Calculated properties

At the PET-MAD-S 1.6+D3(BJ) (machine-learned potential) level, Rb5PH2 (space group P4/mmm) shows a volume of 37 Å³/atom.